DFT results

Cs4Pb3GeBr12 [Im-3m] | MACE-MPA-0 (machine-learned potential) | volume: 41.6 Å³/atom
Al2NP [P3m1], +1% equibiaxial strain in (11-20) | DFT (PBE) | strain normal to the (11-20) plane: -0.828 %
Hf2Si3C5 [P3m1], +3% biaxial (11-20) strain at constant perpendicular cell length | DFT (PBEsol) | lowest optical phonon at the zone centre (negative if imaginary): 27.19 cm⁻¹
InGaAl4N6 [P3m1] | SevenNet-0 (machine-learned potential) | bulk modulus: 185 GPa
AgIn [Pm-3m] | DFT (PBE) | lattice constant a: 3.518 Å | density: 8.495 g/cm³ | mean distance to the nearest neighbour: 3.046 Å
Ta2NbVO10 [Pm], at 3 GPa | MACE-MPA-0 (machine-learned potential) | volume: 13.7 Å³/atom
CdHgZn2Se4 [P3m1], -1% equibiaxial strain in (11-20) | DFT (PBE) | volume: 26.6 Å³/atom
MnVCS [P3m1], +1.2% equibiaxial strain in (0001) | DFT (PBEsol) | calculated band gap: 0.00 eV
TiPBr, sheet, -1.5% uniaxial strain in its plane, at right angles to a shortest lattice vector | optB88-vdW | density of states within about 0.2 eV of the Fermi level: 0.176 states/eV per atom
LiGaO2 [P4/mmm], +1.6% uniaxial deformation along [001], cell otherwise fixed | DFT-LDA | mean distance to the nearest neighbour: 1.915 Å | shortest distance from Li to its first shell of neighbours: 1.915 Å | longest distance from Li to its first shell of neighbours: 2.058 Å
YbMg2Sb2 [P-3m1] | HSEsol (remark: 4f levels left out) | calculated band gap: 1.13 eV
BaSrSb4O12 [P2/m] | DFT (PBE) | shortest distance from Ba to its first shell of neighbours: 2.694 Å | longest distance from Ba to its first shell of neighbours: 2.697 Å